1. Nb$_{2}$Se$_{3}$, free-standing 2D crystal: GGA-PBEsol density of states within about 0.4 eV of the Fermi energy 0.386 states/eV per atom
2. Ge$_{3}$Si$_{2}$C$_{3}$ (#42): vdW-DF-cx calculated VBM–CBM gap 0.24 eV
3. Nb$_{2}$In$_{5}$ (#127): r2SCAN+D3(BJ) atomic volume 21.3 A^3/atom
4. Hf2SSe3 (P21/m): MACE-MPA-0+D3(BJ) (machine-learned potential) lowest optical phonon frequency at Γ (imaginary shown as negative) 38.59 cm⁻¹
5. Cr$_{6}$AlP (#200), bismuth replacing phosphorus, 1/4 substitution: r²SCAN a-axis lattice constant 4.550 Å, mean distance between the dopant and its 12 nearest neighbours 2.676 Å, lattice volume change on a per-atom basis 3.893 %
6. TaRu6Ga5 (Cmmm), (010) surface, 19.2 Å film: rMS-RPBEl workfunction 4.51 eV
7. TaRuCoZn (#216): GGA-PBEsol ΔE$_{f}$ -0.30 eV/atom
8. (11$\bar{2}$0)-oriented Mg$_{4}$PtSi$_{2}$ surface (#166), 4.4 Å thick film: r²SCAN γ$_{surf}$ 0.91 J/m²
9. IrNi (R-3m), (10-10) surface, 6.1 Å film: rev-vdW-DF2 density of states within about 0.2 eV of the Fermi energy 1.728 states/eV per atom
10. (11$\bar{2}$0)-oriented HfNi$_{2}$As$_{2}$ surface (#164), 5.9 Å thick film: DFT-LDA workfunction 4.87 eV
11. Ba$_{2}$Nb$_{13}$ZnO$_{18}$ (#42): HSE density of states within about 0.4 eV of the Fermi energy 0.184 states/eV per atom
12. (1 0 0)-oriented Au$_{8}$Al surface (#12), 13.2 Å thick film: GGA-PBEsol density of states within about 0.2 eV of the Fermi energy 0.309 states/eV per atom
13. Na$_{2}$CaPbCl$_{6}$ (#146), bromine replacing chlorine (site 2 of 2), 1/18 substitution: HSE calculated widest gap in the density of states around E$_{F}$ 5.354 eV, calculated ε(lowest unoccupied) − ε(highest occupied) 5.354 eV
14. Y$_{2}$IrNi (#225), neutral yttrium-site vacancy, 32-atom supercell, referenced to the pure elements: mBEEF (remark: doubtful: it includes the strain energy of another functional's geometry) formation energy E$_{f}$ 3.31 eV
15. (11$\bar{2}$0)-oriented VFe$_{4}$AlSi$_{2}$ surface (#166), 3.9 Å thick film: PBEsol+SOC (remark: doubtful) net magnetic moment μ 0.54 Bohr magnetons per atom
16. SrMgCu$_{2}$ (#194), neutral copper antisite on the magnesium site, supercell size: 32 atoms: DFT-LDA density of states within about 0.4 eV of the Fermi energy 0.463 states/eV per atom
17. MgScNi4 (F-43m), Zn substituting for Ni, 1 in 16: vdW-DF-C09 density of states within about 0.4 eV of the Fermi energy 0.782 states/eV per atom
18. Ca$_{2}$LaAg$_{2}$Ge$_{2}$, (11$\bar{2}$0)-oriented film, around 11 Å in thickness, indices relative to the ordered structure's axes, outermost Ag exchanged for Au: HSE workfunction 3.26 eV
19. VW$_{5}$Mo$_{6}$ (#71), rhenium replacing molybdenum (next to 2 V and 6 W), 1/12 substitution: r²SCAN substitutional energy -0.24 eV
20. (1 1 0)-oriented Zr$_{3}$Co$_{2}$Ga$_{4}$ surface (#12), 14.9 Å thick film: BEEF-vdW density of states within about 0.2 eV of the Fermi energy 0.696 states/eV per atom
21. V$_{3}$CrMoAl (#139): r²SCAN calculated VBM–CBM gap 0.00 eV
22. (1 1 0)-oriented NiAu$_{2}$ surface (#139), 8.0 Å thick film: GGA-PBEsol γ$_{surf}$ 1.57 J/m²
23. Hf$_{3}$RhCoCuAl$_{3}$ (#174), neutral hafnium-site vacancy, 27-atom supercell, referenced to the pure elements: PET-OMat-S (machine-learned potential) formation energy E$_{f}$ 3.02 eV
24. Zn6SiGe2O12 (P1): r²SCAN crystal density 4.615 g/cm^3, avg. NN distance r$_{NN}$ 1.778 Å, a-axis lattice constant 8.749 Å, unit-cell edge length b 8.752 Å, c 8.756 Å, average distance between Si and its 4 nearest neighbours 1.641 Å